{"formula": "C7H8N2O2", "sg": "P-1, #2", "xc": "r2SCAN+rVV10 shifted to the HSE06 gap", "theoretical onset above band gap [eV]": 0.37, "onset of direct absorption at 10 per μm [eV]": 3.70, "direct absorption at 589 nm [per μm]": 0.00, "efficiency of an ideal solar cell 0.5 μm thick by direct absorption [%]": 0.5}
{"formula": "TlCd3Cl7", "sg": "C2/m, #12", "xc": "r2SCAN + SOC", "valence spin splitting [meV]": 0.00, "valence spin splitting coefficient α [eV Å]": 0.00, "conduction spin splitting [meV]": 0.00, "conduction spin splitting coefficient α [eV Å]": 0.00}
{"formula": "Li3Ir2H9", "sg": "P63/mmc, #194", "xc": "r2SCAN", "electrons per atom (filled shells, Ir 5d)": 8.1, "band centre from the valence band top (filled shells, Ir 5d) [eV]": -2.02, "electrons per atom (filled shells, H 1s)": 1.2, "band centre from the valence band top (filled shells, H 1s) [eV]": -3.56}
{"formula": "La2ScCu2", "sg": "P4/mbm", "xc": "r2SCAN", "electrons per atom (filled shells, La 5d)": 2.6, "band centre from the Fermi level (filled shells, La 5d) [eV]": -1.62, "electrons per atom (filled shells, La 4f)": 0.2, "band centre from the Fermi level (filled shells, La 4f) [eV]": -1.26, "electrons per atom (filled shells, Sc 3d)": 1.6, "band centre from the Fermi level (filled shells, Sc 3d) [eV]": -0.92}